[HSE06 on r²SCAN geometries] wurtzite CdS (P63mc) with Br on 6.25% of the S sites (1.2×10²¹ cm⁻³), periodic array of neutral dopants, at the undoped r2SCAN+rVV10 lattice, no spin-orbit coupling (remark: this method missed its lab check): Moss–Burstein shift from rigid-band filling of the pure host to the same electron concentration = 1.634 eV, rigid-band conductivity effective mass of the pure host at the same free-electron density = 0.481 mₑ, unscreened ħω_p (undoped host, rigid bands, same electron concentration) = 1.89 eV